KSe in Immm
functional: DD-PBE0
calculated band gap E_g: 3.04 eV